DFT results

[HSE06] trigonal thorium ditelluride (ThTe2) (#164): calculated minimum direct band gap = 2.25 eV, calculated energy gap including spin-orbit interaction = 1.74 eV
[r2SCAN] tetragonal Cu4Ni2Co (#139): atomic volume = 11 Å3/atom
[HSE06] cubic Li3PoF (#221): calculated minimum direct band gap = 3.15 eV, calculated energy gap including spin-orbit interaction = 3.08 eV
[r2SCAN] chalcopyrite CdSnP2 (I-42d), (001) surface: surface energy σ = 0.7 J m-2
[r2SCAN] triclinic YLa3Si4O13(001) (#2): surface energy σ = 0.8 J m-2
[r2SCAN] tetragonal Al2MnGe (#129): modulus of rigidity = 36 GPa, elastic modulus (E) = 93 GPa
[r2SCAN] rhombohedral Pt7MgLu6(07-72) (#148): surface energy σ = 1.4 J m-2
[HSE06] orthorhombic SnGa2O4 (#40): calculated energy gap = 4.2 eV